Compound, Space group, Functional, Result
cubic Sr2InVO6, "Fm-3m, #225", DFT (r2SCAN), elastic constant C11 295 GPa; elastic constant C12 104 GPa; elastic constant C44 75.4 GPa
monoclinic Ba2Si3O8, "P21, #4", DFT (r2SCAN), electron occupation of the 5p subshell per barium atom 5.9; Ba 5p-band center vs. VBM (occupied states) -10.04 eV; electron occupation of the 3p subshell per silicon atom 0.9; Si 3p-band center vs. VBM (occupied states) -4.42 eV; electron occupation of the 2p subshell per oxygen atom 5.2; O 2p-band center vs. VBM (occupied states) -2.46 eV
hexagonal Ti6SnBi2, "P-62m, #189", DFT (r2SCAN), reflectivity at 450 nm 43 %; reflectivity at 550 nm 46 %; reflectivity at 633 nm 46 %; reflectivity at 650 nm 48 %
monoclinic Sr6Bi3As, "P21/c, #14", r²SCAN+rVV10, energy offset between the first and second valence bands 0.00 eV